DFT results

Calculations on orthorhombic AlAuV (#63) with r2SCAN meta-GGA yield a net magnetic moment μ of 0.86 Bohr magnetons per atom.
Calculations on rhombohedral ZnCd3SeTe3 (#160) with vdW-DF2 yield an average volume per atom of 35.8 Å³ per atom.
With GGA-PBEsol, we obtain for orthorhombic InSc2Al (#47) a bulk elastic modulus of 78 GPa.
With HSE06 hybrid DFT, we obtain for Y2Co2Te (P-6m2) a calculated band-gap energy of 0.00 eV.
Calculations on InGa3N4 (Pm) with PET-OMAD-S (machine-learned potential) yield an average volume per atom of 12.4 Å³ per atom.
With MEAM (force field), we obtain for isoferroplatinum (Pt3Fe) (ε_[110] = +1.5%, uniaxial) (remark: not the ground state; without LO-TO splitting) a highest phonon wavenumber at q = 0 (without LO–TO splitting) of 214 cm^-1.
With HSEsol+SOC, we obtain for hexagonal SnTa2 (#194) (at the lattice parameters of Ta2Al) (remark: without LO-TO splitting) a highest phonon wavenumber at q = 0 (without LO–TO splitting) of 261 cm^-1.
With r2SCAN+D3(BJ), we obtain for rhombohedral Sr2AsPS6 (#146) a hole effective mass (harmonic mean over directions) of 1.245 m0, a VRH shear modulus G of 6.86 GPa, an E_Hill of 18.79 GPa, a stiffness matrix element C11 of 62.47 GPa and a stiffness matrix element C12 of 34.00 GPa.